formula, symmetry, functional, remark, net spin moment [μB per atom]
AlCd2CuS4, I-4, r²SCAN, -, 0.0
Zr2P, P-62m, r²SCAN, -, 0.0
Ag2Pd, C2/m, r²SCAN, -, 0.0
F6NaNiTl, P-31c, r²SCAN+U, the magnetic order is undecided, 0.2
Al3Tc4, I4/mmm, r²SCAN, -, 0.0
Cr3InMn2Se8, R-3m, HSE06, -, 1.4
Ba7O2Sn3, Cmmm, r²SCAN, -, 0.0
Sr3CdO4, Cmmm, r²SCAN, -, 0.0
rock-salt HgTe, Fm-3m, r²SCAN+rVV10, -, 0.0
GeO4Zr, I41/a, r²SCANh, -, 0.0
Na2ZnSiO4, Pc, HSE06, -, 0.0
maleevite (B2BaO8Si2), -, r²SCAN, -, 0.0
AlScY, P63/mmc, r²SCAN, the magnetic order is undecided, 0.2
Ni2SbTe, P-6m2, r²SCAN+rVV10, -, 0.0
LaSc3Se6, P21/m, r²SCAN, -, 0.0
Co3Fe8O16Zn, P-4m2, r²SCAN+U, -, 1.1
CaMoO4, C2/m, HSE06, -, 0.0
SiSnTe3, P-31m, r²SCAN+rVV10, -, 0.0
Hf2Sn, P63/mmc, r²SCAN+rVV10, -, 0.0
AlHf2Mn8Nb, P3m1, r²SCAN, -, 0.0
CuFe2O8Sr3, Pmm2, r²SCAN+U, -, 0.0
Be4ReV, F-43m, r²SCAN, -, 0.0
AsCdPSi, I212121, r²SCAN+rVV10, -, 0.0
Cu2Te3, Pmma, r²SCAN, -, 0.0